| Compound | Symmetry | System | Method | Calculated E_LUMO − E_HOMO [eV] | Total spin magnetic moment of the cell [Bohr magnetons] | Largest on-site spin moment [Bohr magnetons] |
|---|---|---|---|---|---|---|
| cadmium metatitanate (CdTiO₃) | Pmc2₁, no. 26 | vanadium atom occupying a titanium lattice site, substitution level 1/8 | HSE | 2.751 | 1 | 0.810 |